Computed values

rucklidgeite (PbBi2Te4) (R-3m), sheet, 2 layers by rev-vdW-DF2 => ionization potential 5.21 eV
ordered Cd<sub>0.2</sub>Zn<sub>0.8</sub>Te<sub>0.5</sub>S<sub>0.1</sub>Se<sub>0.4</sub> (Pm) by PET-OMat-S (machine-learned potential) => energy of formation -0.56 eV per atom
Pt (Fm-3m), neutral O interstitial, 27-atom cell, from the pure elements by DFT (PBEsol) (remark: doubtful) => defect formation energy 2.41 eV
TaIrSi<sub>2</sub>(100) slab (Pmn2<sub>1</sub>), slab thickness = 8.3 Å by DFT (PBEsol) (remark: doubtful: it includes the strain energy of another functional's geometry) => surface energy 1.57 J/m²
HfMoN<sub>2</sub> (P-6m2) by DFT (PBE) => density of states within about 0.2 eV of the Fermi level 0.444 states/eV per atom, mean Fermi velocity 4.538 10⁵ m/s
ordered Sn<sub>0.5</sub>Si<sub>0.5</sub>O<sub>2</sub>(010) slab (P2<sub>1</sub>/c), slab thickness = 6.8 Å by DFT (PBEsol) => mean distance to the nearest neighbour 1.781 Å, distance between the film's outermost nuclei 6.466 Å, shortest distance between two atoms 1.676 Å
Zr<sub>4</sub>C<sub>3</sub>N(11-20) slab (R-3m), slab thickness = 5.0 Å by DFT (PBE) => work function 3.35 eV
Li<sub>2</sub>PtSb(110) slab (F-43m), slab thickness = 13.5 Å by DFT (PBE) => surface energy 0.61 J/m²
ordered MoS<sub>0.5</sub>Se<sub>1.5</sub> (P3m1), substitutional In impurity at the Mo site (In<sub>Mo</sub>) (next to 6 Se), 12.5% In-doped, under -0.75% (0001) epitaxial strain by PBE+D3(BJ) => computed gap between filled and empty levels 0.000 eV
MgZn<sub>5</sub>O<sub>6</sub> (R3), neutral vacant O site (Va<sub>O</sub>) (site 3 of 4), 24-atom supercell, referenced to the pure elements by SevenNet-0 (machine-learned potential) => defect formation energy 4.56 eV
MnFe<sub>2</sub>(0001) slab (P-3m1), slab thickness = 9.7 Å by MEAM (force field) => surface energy 2.08 J/m²
CuAl<sub>3</sub> (P4/mmm), substitutional Sn impurity at the Al site (Sn<sub>Al</sub>) (next to 12 Al), substituted fraction x = 1/24 by DFT (LDA) (remark: doubtful: it includes the strain energy of another functional's geometry) => substitution energy 0.69 eV
NbWS<sub>4</sub> (Pmma), nanosheet, layer count 1 by rev-vdW-DF2 => density of states within about 0.2 eV of the Fermi level 0.467 states/eV per atom
CoNiSi2 (P21) by DFT (PBE) => lattice constant a 4.460 Å, lattice constant b 4.467 Å, lattice constant c 4.469 Å
ZrTiN2 (C2/m), (010) surface, 14.0 Å film by DFT (PBEsol) => density of states within about 0.2 eV of the Fermi level 0.389 states/eV per atom
Ga<sub>4</sub>Sb<sub>3</sub>Bi (P-4m2), substitutional Zn impurity at the Ga site (Zn<sub>Ga</sub>) (next to 2 Bi and 2 Sb), substituted fraction x = 1/16 by PET-OMat-S (machine-learned potential) => substitution energy 0.15 eV
SnC<sub>3</sub>Si<sub>12</sub> (I-4m2) by DFT (r2SCAN) => density of states within about 0.4 eV of the Fermi level 0.149 states/eV per atom, energy of mixing from SnSi3 and CSi3 in the P-4m2 structure 141.9 meV/atom
ordered Sn<sub>0.5</sub>Si<sub>0.25</sub>Ge<sub>0.25</sub>O<sub>2</sub> (P1) by hybrid DFT (HSE06) (remark: doubtful: it includes the strain energy of another functional's geometry) => energy of mixing from SnSiO4 and SnGeO4 in the C2 structure 4.573 meV/atom
ordered Hf<sub>0.5</sub>Zr<sub>0.25</sub>Ti<sub>0.25</sub>O<sub>2</sub> (P-4m2), substitutional P impurity at the O site (P<sub>O</sub>) (next to 2 Hf and 1 Ti), substituted fraction x = 1/16 by DFT (LDA) (remark: doubtful) => net spin moment of the cell 0.123 μB, largest spin moment on one atom 0.035 μB
ordered HfSe<sub>0.75</sub>S<sub>1.25</sub> (Cm) by DFT (PBE) (remark: doubtful: it includes the strain energy of another functional's geometry) => energy of formation -1.55 eV per atom
Ga<sub>2</sub>AlPAs<sub>2</sub> (P3m1) by DFT (PBEsol) => lowest optical phonon at the zone centre (negative if imaginary) 55.92 cm⁻¹
ordered Ni<sub>2</sub>Ge<sub>0.5</sub>Si<sub>0.5</sub>(100) slab (Pmn2<sub>1</sub>), slab thickness = 3.7 Å by DFT (PBEsol) => density of states within about 0.2 eV of the Fermi level 0.956 states/eV per atom
PdAu (R-3m) by DFT (PBEsol) (remark: doubtful) => density of states within about 0.2 eV of the Fermi level 0.652 states/eV per atom
antiperovskite Sr<sub>3</sub>PbO by DFT (PBE) (remark: doubtful) => shear modulus (Hill average) 32.98 GPa, Young's modulus (Hill average) 78.20 GPa, elastic constant C11 78.09 GPa, elastic constant C12 23.15 GPa, elastic constant C44 37.26 GPa, Poisson's ratio (Hill average) 0.186
cadmium chloride (R-3m), nanosheet, 4-layer slab by WC => electron affinity 4.46 eV
LiBeAs(100) slab (P4/nmm), slab thickness = 9.4 Å by DFT (PBE) => electron affinity 3.15 eV
TiW(100) slab (Cmmm), slab thickness = 9.4 Å by DFT (PBE) => work function 3.67 eV
ordered Sb<sub>2</sub>Se<sub>1.5</sub>Te<sub>1.5</sub>, substitutional S impurity at the Se site (S<sub>Se</sub>) (6-fold site) in a sheet, substituted fraction x = 1/6 by DFT (LDA) => electron affinity 4.84 eV
rhombohedral antimony(11-20) slab, slab thickness = 15.1 Å by DFT (PBEsol) => work function 4.40 eV [lab value: Sb (R-3m): work function = 4.7 eV]
ordered In<sub>0.5</sub>Al<sub>0.5</sub>As<sub>0.5</sub>Sb<sub>0.5</sub> (R3m), neutral H interstitial (H<sub>i</sub>), 28-atom simulation cell by DFT (PBE) => density of states within about 0.4 eV of the Fermi level 0.391 states/eV per atom
face-centered cubic rhodium, neutral B interstitial (B<sub>i</sub>), 27-atom supercell, referenced to the pure elements by DFT (PBEsol) => defect formation energy -0.04 eV
ordered Ga<sub>0.2</sub>Al<sub>0.8</sub>As(11-20) slab (R3m), slab thickness = 4.1 Å by PBE+D3(BJ) (remark: doubtful: it includes the strain energy of another functional's geometry) => surface energy 0.77 J/m²